rev-vdW-DF2 run on dissociation of Al(N(CH3)2)(Me-amd)* into Al(Me-amd)* and N(CH3)2* on Al/Ru-terminated RuAl(110), Me-amd: N,N'-dimethylacetamidinate finished: Al-N distance in the transition state (breaking bond) = 2.40 Å, magnitude of the transition state's imaginary frequency (rigid slab) = 96 cm-1, net Bader charge on the adsorbate in the transition state = 0.41 e, zero-point correction to the forward barrier = -0.04 eV
rev-vdW-DF2 run on reaction Al(N(CH3)2)3* → Al(N(CH3)2)2* + N(CH3)2* on Al/Ni-terminated NiAl(110) precovered with 4.3 N(CH3)2 per nm², A = 1.64 nm² (remark: the barrier may be far too high, as the path may not begin at the reactant's lowest pose; the saddle has no imaginary mode on a rigid slab; the layer rearranges into a higher form than its reference, and a lower one may exist; the search may have missed a lower arrangement of the layer) finished: Al-N distance in the transition state (breaking bond) = 3.60 Å, net Bader charge on the adsorbate in the transition state = -0.52 e, zero-point correction to the forward barrier = 0.11 eV
rev-vdW-DF2 run on reaction AlH2(dmap)* → AlH2* + dmap* on Al/Cu-terminated θ-CuAl2(101), dmap: 1-dimethylamino-2-propoxide (remark: the barrier may be far too high, as the path may not begin at the reactant's lowest pose; DFT didn't follow the whole path) finished: Al-N distance in the transition state (breaking bond) = 3.30 Å, magnitude of the transition state's imaginary frequency (rigid slab) = 23 cm-1, net Bader charge on the adsorbate in the transition state = -0.64 e, zero-point correction to the forward barrier = -0.02 eV